Simulation summary

Task: estimate the harmonic transition-state theory on optB88-vdW//rev-vdW-DF2 result for the dissociation of adsorbed SiH₂Cl₂ into adsorbed SiHCl₂ and adsorbed H on the Si-terminated (011) surface of IrSi (b < a < c setting) precovered with 5.1 F per nm² (1.57 nm² cell) (remark: the same calculation in rev-vdW-DF2 missed its lab check on clean surfaces' barriers; it may split as it lands).
Answer: lg(k_fwd/s⁻¹) at 200 °C 10.4, lg(k_fwd/s⁻¹) at 300 °C 10.7 and lg(k_fwd/s⁻¹) at 400 °C 10.9

Task: estimate the r²SCAN result for a Ga atom (bonded to 4 O; 3.45 Å from the defect) at interstitial H (charge +1; as a hydroxyl; nearest metals In at 2.7 Å, In at 2.7 Å, In at 2.8 Å, Ga at 3.0 Å and Ga at 3.4 Å) in amorphous In-Ga oxide (In:Ga = 1:1) (remark: such values missed their lab check; a learned potential made the glass).
Answer: ⁷¹Ga quadrupolar coupling constant C_Q 18.5 MHz and ηQ 0.39